Simulation summary

r2SCAN with HSE06 band edges run on diamond(001) contacted by HfIr3 (remark: this method failed its lab check) finished: n-type Schottky barrier = 4.35 eV, p-type Schottky barrier = 0.95 eV
r2SCAN+rVV10 with HSE06 band edges run on rhombohedral MoS2(0001) with a PtSn(10-10) overlayer (remark: this method failed a lab check: a barrier's change between two metals on one substrate) finished: n-type Schottky barrier = 0.46 eV, p-type Schottky barrier = 0.95 eV
r2SCAN+rVV10 with HSE06 band edges run on Cmc21 MoP2(010) on Pmc21 AlInN2(100) [wurtzite (11-20)] (remark: this method failed a lab check: a barrier's change between two metals on one substrate) finished: n-type Schottky barrier = 0.68 eV, p-type Schottky barrier = 1.83 eV
r2SCAN+rVV10 with HSE06 band edges run on BaCu2O2(100) with a Pa(110) overlayer (remark: this method failed a lab check: a barrier's change between two metals on one substrate) finished: n-type Schottky barrier = 0.32 eV, p-type Schottky barrier = 2.27 eV
r2SCAN with HSE06 band edges run on Pt2Ga3 on InAlP2(110) (remark: this method failed its lab check) finished: n-type Schottky barrier = 1.26 eV, p-type Schottky barrier = 0.97 eV
r2SCAN with HSE06 band edges run on GaAs(001) contacted by TaSi2 (remark: this method failed a lab check: a barrier's change between two contacts on one III–V crystal; this method failed a lab check: a barrier's change between two nitrides or other such compounds on Si or Ge) finished: n-type Schottky barrier = 0.47 eV, p-type Schottky barrier = 0.76 eV [measured: TaSi2 on GaAs: Schottky barrier for electrons 0.79 eV (amorphous sputtered silicide, annealed 450 C 2 min)]
r2SCAN+rVV10 with HSE06 band edges run on BaO-ended cubic perovskite-type BaSnO3(001) covered by Pt(111) finished: n-type Schottky barrier = 0.66 eV
r2SCAN+rVV10 with HSE06 band edges run on GaSe(0001) [P63/mmc] with a Hf2Si(101) overlayer (remark: this method failed a lab check: a barrier's change between two metals on one substrate) finished: n-type Schottky barrier = 0.42 eV, p-type Schottky barrier = 1.38 eV